Calculated properties

r2SCAN+rVV10 predicts that a free-standing (011) film of 8 cation layers cut from monoclinic (P21/c) Hf0.5Zr0.5O2 (Hf and Zr in alternate planes, with 1 HF taken up on each face per 38 Å² cell) (remark: not checked against measurements; sensitive to the arrangement of H) has an effective coordination number (ECoN) of cation layer 7 from the higher-vacuum-level surface of 6.7 and an effective coordination number (ECoN) of cation layer 8 from the higher-vacuum-level surface of 5.8.